First-principles data

compound, symmetry, theory, result
monoclinic Bi2NiTiO6, "P2_1/c, #14", r2SCAN+U, unsigned quadrupole coupling constant (QCC) of Ni 3.59 MHz; highest Ni NQR frequency 1.83 MHz; zz component of the Ti electric-field-gradient tensor in its principal axis system 0.51 ×10²¹ V/m²; EFG asymmetry parameter η at the Ti site 0.66; unsigned quadrupole coupling constant (QCC) of Ti 3.03 MHz; highest Ti NQR frequency 0.620 MHz
MgAu6Zn6, P6/mmm, r2SCAN meta-GGA, unsigned quadrupole coupling constant (QCC) of Zn 7.37 MHz; highest Zn NQR frequency 2.21 MHz
monoclinic Na2LiGaF6, "P2_1/c, #14", r2SCAN meta-GGA, unsigned quadrupole coupling constant (QCC) of Li 0.016 MHz; highest Li NQR frequency 0.009 MHz; zz component of the Ga electric-field-gradient tensor in its principal axis system -0.37 ×10²¹ V/m²; EFG asymmetry parameter η at the Ga site 0.70; unsigned quadrupole coupling constant (QCC) of Ga 1.54 MHz; highest Ga NQR frequency 0.831 MHz
Sr2Zn4InSi3, P-4m2, r2SCAN meta-GGA, unsigned quadrupole coupling constant (QCC) of In 319 MHz; highest In NQR frequency 53.2 MHz
tetragonal La5Pd2Bi, "I4/mcm, #140", r2SCAN meta-GGA, unsigned quadrupole coupling constant (QCC) of Bi 37.6 MHz; highest Bi NQR frequency 6.26 MHz
orthorhombic CaCuAl2, "Cmcm, #63", r2SCAN meta-GGA, unsigned quadrupole coupling constant (QCC) of Cu 7.69 MHz; highest Cu NQR frequency 4.02 MHz; zz component of the Al electric-field-gradient tensor in its principal axis system 2.04 ×10²¹ V/m²; EFG asymmetry parameter η at the Al site 0.37; unsigned quadrupole coupling constant (QCC) of Al 7.24 MHz; highest Al NQR frequency 2.12 MHz
NiSbO(PO4)2, Pnma, r2SCAN+U, unsigned quadrupole coupling constant (QCC) of Sb 171 MHz; highest Sb NQR frequency 51.0 MHz
Pd8InGe2, C2/m, r2SCAN meta-GGA, unsigned quadrupole coupling constant (QCC) of Ge 28.3 MHz; highest Ge NQR frequency 4.70 MHz
ScCo2Sn, P63/mmc, r2SCAN meta-GGA, unsigned quadrupole coupling constant (QCC) of Co 16.0 MHz; highest Co NQR frequency 3.15 MHz; zz component of the Sn electric-field-gradient tensor in its principal axis system -6.28 ×10²¹ V/m²; EFG asymmetry parameter η at the Sn site 0.53
La2Mo2C3, C2/m, r2SCAN meta-GGA, unsigned quadrupole coupling constant (QCC) of Mo 10.2 MHz; highest Mo NQR frequency 3.00 MHz
NaMnHfS4, Cm, r2SCAN meta-GGA, unsigned quadrupole coupling constant (QCC) of Mn 16.9 MHz; highest Mn NQR frequency 5.00 MHz; zz component of the Hf electric-field-gradient tensor in its principal axis system -13.3 ×10²¹ V/m²; EFG asymmetry parameter η at the Hf site 0.12; unsigned quadrupole coupling constant (QCC) of Hf 1081 MHz; highest Hf NQR frequency 231 MHz
orthorhombic Zr2TaRu, "Imm2, #44", r2SCAN meta-GGA, unsigned quadrupole coupling constant (QCC) of Ru 21.9 MHz; highest Ru NQR frequency 6.57 MHz
hexagonal ScMn6Sn6, "P6/mmm, #191", r2SCAN meta-GGA, unsigned quadrupole coupling constant (QCC) of Mn 34.7 MHz; highest Mn NQR frequency 9.83 MHz
NbVRu, P4/nmm, r2SCAN meta-GGA, unsigned quadrupole coupling constant (QCC) of V 1.12 MHz; highest V NQR frequency 0.239 MHz; zz component of the Ru electric-field-gradient tensor in its principal axis system 0.10 ×10²¹ V/m²; EFG asymmetry parameter η at the Ru site 0.00; unsigned quadrupole coupling constant (QCC) of Ru 1.12 MHz; highest Ru NQR frequency 0.336 MHz
triclinic C8H10BrNO, "P-1, #2", r2SCAN+rVV10, unsigned quadrupole coupling constant (QCC) of N 1.19 MHz; highest N NQR frequency 0.920 MHz; zz component of the Br electric-field-gradient tensor in its principal axis system -4.57 ×10²¹ V/m²; EFG asymmetry parameter η at the Br site 0.63; unsigned quadrupole coupling constant (QCC) of Br 34.1 MHz; highest Br NQR frequency 18.1 MHz
hexagonal Ca2La3Si3O13, "P6_3/m, #176", r2SCAN meta-GGA, unsigned quadrupole coupling constant (QCC) of La 72.3 MHz; highest La NQR frequency 15.5 MHz; zz component of the Si electric-field-gradient tensor in its principal axis system 1.41 ×10²¹ V/m²; EFG asymmetry parameter η at the Si site 0.86
Ba2Ag3ZnBi4, P-4m2, r2SCAN+rVV10, unsigned quadrupole coupling constant (QCC) of Zn 2.71 MHz; highest Zn NQR frequency 0.814 MHz
tetragonal LaRuAsF, "P4/nmm, #129", r2SCAN meta-GGA, unsigned quadrupole coupling constant (QCC) of Ru 19.7 MHz; highest Ru NQR frequency 5.92 MHz; zz component of the As electric-field-gradient tensor in its principal axis system -4.38 ×10²¹ V/m²; EFG asymmetry parameter η at the As site 0.00; unsigned quadrupole coupling constant (QCC) of As 32.9 MHz; highest As NQR frequency 16.5 MHz
orthorhombic ScPtGaGe, "Cmc2_1, #36", r2SCAN meta-GGA, unsigned quadrupole coupling constant (QCC) of Ga 16.2 MHz; highest Ga NQR frequency 8.64 MHz; zz component of the Ge electric-field-gradient tensor in its principal axis system 3.33 ×10²¹ V/m²; EFG asymmetry parameter η at the Ge site 0.87; unsigned quadrupole coupling constant (QCC) of Ge 15.8 MHz; highest Ge NQR frequency 2.46 MHz
monoclinic RbNiUS4, "P2_1/m, #11", r2SCAN meta-GGA, unsigned quadrupole coupling constant (QCC) of Ni 24.5 MHz; highest Ni NQR frequency 12.9 MHz
NaBaEuSi3O9, P212121, r2SCAN meta-GGA, unsigned quadrupole coupling constant (QCC) of Ba 44.3 MHz; highest Ba NQR frequency 23.6 MHz
tetragonal CaGaN, "P4/nmm, #129", r2SCAN meta-GGA, unsigned quadrupole coupling constant (QCC) of Ga 79.6 MHz; highest Ga NQR frequency 39.8 MHz; zz component of the N electric-field-gradient tensor in its principal axis system 2.56 ×10²¹ V/m²; EFG asymmetry parameter η at the N site 0.00; unsigned quadrupole coupling constant (QCC) of N 1.27 MHz; highest N NQR frequency 0.949 MHz
tetragonal KBr2F, "P4/mmm, #123", r2SCAN+rVV10, unsigned quadrupole coupling constant (QCC) of Br 749 MHz; highest Br NQR frequency 374 MHz; zz component of the F electric-field-gradient tensor in its principal axis system 7.13 ×10²¹ V/m²; EFG asymmetry parameter η at the F site 0.00
Cs2RuBr5Cl, I4mm, r2SCAN+rVV10, unsigned quadrupole coupling constant (QCC) of Ru 218 MHz; highest Ru NQR frequency 65.5 MHz; zz component of the Cl electric-field-gradient tensor in its principal axis system 16.2 ×10²¹ V/m²; EFG asymmetry parameter η at the Cl site 0.00; unsigned quadrupole coupling constant (QCC) of Cl 31.9 MHz; highest Cl NQR frequency 16.0 MHz